Within r²SCAN, the (0001) face of BaCaAu4 (#191) is found to have a specific surface energy of 0.78 J/m^2.

The (210) face of BeGeP2 (#33) was studied in r²SCAN (remark: may be polar), where its specific surface energy equals 1.06 J/m^2.

The (001) face of Ba2SnO2S2 (#139) was studied in r²SCAN+rVV10, where its specific surface energy equals 0.35 J/m^2.

Within r²SCAN, the (010) surface of CoSbTe (Pca21) (no spin) is found to have a specific surface energy of 0.64 J/m^2.

The (11-23) face of Tl3SbS3 (#160) was studied in r²SCAN+rVV10, where its specific surface energy equals 0.30 J/m^2.

Within r²SCAN, the (211) face of A15 Ta3Sb is found to have a specific surface energy of 2.06 J/m^2.

The (101) surface of SrYAlTiO6 (Pc) was studied in r²SCAN, where its specific surface energy equals 1.50 J/m^2.

The (011) surface of LiPr2FeO6 (P21/c) was studied in r²SCAN, where its specific surface energy equals 1.14 J/m^2.

Within r²SCAN, the (110) face of CsHgAlTe3 (#15) is found to have a specific surface energy of 0.21 J/m^2.

The (111) surface of YNiSi2 (Cmcm) (no spin) was studied in r²SCAN, where its specific surface energy equals 1.57 J/m^2.

Within r²SCAN+rVV10, the (01-11) face of AuBi2 (#164) is found to have a specific surface energy of 0.50 J/m^2.

Within r²SCAN+rVV10, the (100) face of ZnSb2 (#96) is found to have a specific surface energy of 0.53 J/m^2.

Within r²SCAN, the (210) face of SrPtO2 (#47) is found to have a specific surface energy of 0.66 J/m^2.

Within r²SCAN+U+rVV10, the (310) surface of WOF6 (Cm) is found to have a specific surface energy of 0.11 J/m^2.

Within r²SCAN+rVV10, the (100) face of CdZnSb4 (#22) is found to have a specific surface energy of 0.49 J/m^2.

The (105) face of AgInSiSe4 (#82) was studied in r²SCAN+rVV10, where its specific surface energy equals 0.49 J/m^2.